Calculated properties

When electron transport in alpha-gallium germanium telluride is calculated with r²SCAN+SOC (remark: The undoped crystal's own electrons and holes change the coefficient by 10 μV/K or more up to 10¹⁸ per cm³ at 600 K and up to 10¹⁹ at 900 K, and the second set's often at heavier doping and lower temperature too. Those values hang on the gap, and on giving electrons and holes the same relaxation time. r2SCAN usually makes a gap too narrow. HSE06 gives these bands a gap of 0.80 eV), the Seebeck coefficient at 300 K (doping 1e+18 per cm³) is -478 μV/K, the Seebeck coefficient at 300 K (doping 1e+19 per cm³) is -285 μV/K, the Seebeck coefficient at 300 K (doping 1e+20 per cm³) is -117 μV/K and the Seebeck coefficient at 300 K (doping 1e+21 per cm³) is -22 μV/K. When electron transport in InScSe$_2$ in R$\bar{3}$m is calculated with r²SCAN+SOC (remark: The undoped crystal's own electrons and holes change the coefficient by 10 μV/K or more up to 10¹⁸ per cm³ at 300 K, up to 10²⁰ at 600 K and up to 10²⁰ at 900 K, and the second set's often at heavier doping and lower temperature too. Those values, of which some even have their sign reversed, hang on the gap, and on giving electrons and holes the same relaxation time. r2SCAN usually makes a gap too narrow. HSE06 gives these bands a gap of 0.44 eV), the Seebeck coefficient at 900 K (doping 1e+18 per cm³) is 82 μV/K, the Seebeck coefficient at 900 K (doping 1e+19 per cm³) is 48 μV/K, the Seebeck coefficient at 900 K (doping 1e+20 per cm³) is -245 μV/K and the Seebeck coefficient at 900 K (doping 1e+21 per cm³) is -206 μV/K. We ran r²SCAN+SOC on MgAg$_2$SiTe$_4$ in I$\bar{4}$2m (remark: The undoped crystal's own electrons and holes change the coefficient by 10 μV/K or more up to 10¹⁸ per cm³ at 900 K, and the second set's often at heavier doping and lower temperature too. Those values hang on the gap, and on giving electrons and holes the same relaxation time. r2SCAN usually makes a gap too narrow. HSE06 gives these bands a gap of 1.22 eV) and found that its undoped conductivity over relaxation time (a, 600 K) is 0.00081 ×10¹⁸ per Ω m s, its undoped conductivity over relaxation time (a, 900 K) is 0.029 ×10¹⁸ per Ω m s, its undoped conductivity over relaxation time (c, 600 K) is 0.00060 ×10¹⁸ per Ω m s and its undoped conductivity over relaxation time (c, 900 K) is 0.018 ×10¹⁸ per Ω m s. We ran DFT (r2SCAN) on Bi4Cu3V2O14 in P-1 and found that its nearest neighbours (V–O) is 1.69 Å, its nearest neighbours (Cu–O) is 1.91 Å and its nearest neighbours (Bi–O) is 2.24 Å.